Simulation summary

Formula; Space group; System; Functional; Remark; Electron affinity [eV]
Y₂SSe₂(010) surface; Immm; 11.2 Å film; mBEEF; -; 3.94
BeZn2S3; Imm2; (010) surface, 11.0 Å film; r2SCAN meta-GGA; -; 2.78
Cs2CaI4; I4/mmm; (100) surface, 9.1 Å film; HSE06 hybrid DFT; -; 1.58
ScPS₄; -; V_S⁰ (site 2 of 4) in a sheet, 36-atom cell; BEEF-vdW; doubtful; 4.77
NaO(110) surface; Cmce; 4.3 Å film; DFT (PBEsol); -; 1.26
SrTe₃(100) surface; P4̄2₁m; 11.6 Å film; HSE06 hybrid DFT; -; 4.06
Ba₂CdB₂O₆(100) surface; C2/m; 4.2 Å film; HSE03; -; 1.37
Hg₂STe(110) surface; I4̄2d; 4.4 Å film; mBEEF; -; 4.16
Ni₂PtF₈(001) surface; C2/m; 4.2 Å film; r2SCAN meta-GGA; not the ground state; 5.62
Ga3B2NP4; R3m; (11-20) surface, 6.9 Å film; r2SCAN+SOC; -; 4.33
RhSbS(001) surface; P2₁3; 9.0 Å film; DFT-LDA; -; 4.99
Mg₂Cd₃Se₂Te₃(100) surface; Imm2; 6.7 Å film; HISS; doubtful: the cells may differ in a second way, such as a distortion that only some of them made, so their differences needn't come from the stated change; 3.53
ilmenite-type MgGeO₃(101̄1) surface; R3̄; 4.1 Å film; SCAN; -; 2.20
ZrNH(110) surface; F4̄3m; 3.5 Å film; r2SCAN+SOC; -; 2.27
ScIn₂GaN₄(010) surface; C2/m; 6.4 Å film; HSE06 hybrid DFT; -; 3.98
Mo2S3Te; -; W substituting for Mo (next to 4 S and 2 Te) in a sheet, 1 in 12; HISS; doubtful; 4.73
Ga2I3; P21/c; (100) surface, 12.8 Å film; HSE06 hybrid DFT; -; 3.16
Cd3HgSeTe3; Cm; (010) surface, 4.5 Å film; HSE06 hybrid DFT; -; 3.39
HgInPSe(112̄0) surface; R3m; 8.4 Å film; r2SCAN+SOC; -; 4.31
Hg2Zn2SeTe3; P3m1; (11-20) surface, 8.7 Å film; EV93; -; 3.63
K5H3F2; C2/m; (010) surface, 3.8 Å film; DFT (PBEsol); -; 0.76
Hg2As3Br; C2/c; (110) surface, 12.1 Å film; TASK; -; 4.16
YbTaO4; P2/c; (010) surface, 5.3 Å film; HSE06 hybrid DFT; 4f levels left out; 2.57
GaAlSe3; C2/m; sheet, 2 layers; rev-vdW-DF2; -; 4.75
SrCaHgAs₂(100) surface; Cmc2₁; 8.7 Å film; r2SCAN meta-GGA; -; 3.24
GaAl₃P₂Sb₂(010) surface; Cm; 4.1 Å film; TM; -; 3.70
Hf₂Pt₂S₃Se₅; -; S_Pt⁰ in a sheet, 36-atom cell; HSE06 hybrid DFT; doubtful; 4.71
MgPbSSe; P-6m2; (11-20) surface, 4.0 Å film; DFT (PBEsol); -; 3.38
GaAl₂N₃(100) surface; C2/m; 12.3 Å film; HSE06 hybrid DFT; -; 2.05
TlIn₄I₅(100) surface; Immm; 9.6 Å film; HSE06 hybrid DFT; -; 2.65
AcTlSe₂(112̄0) surface; R3̄m; 6.8 Å film; sX-LDA; -; 3.19
MgCd₂Zn₂Se₅(112̄0) surface; R3m; 6.2 Å film; HSE03; -; 3.65